rVV10 predicts that Fe2PdZn in P4/mmm (remark: not the ground state) has a volume per atom of 14 Å^3/atom.
PET-OMat-S+D3(BJ) (machine-learned potential) gives Li2TaNbO6 in R3, #146 (+2.4% uniaxial strain along [11-20]) a volume per atom of 11 Å^3/atom.
PBE gives Hf3ZrO8 in C2/m, #12 (-3% biaxial strain in the (001) plane) a volume per atom of 12 Å^3/atom.
MACE-MPA-0 (machine-learned potential) predicts that Pb3Zr2TiO9 in Amm2, #38 has a volume per atom of 15 Å^3/atom.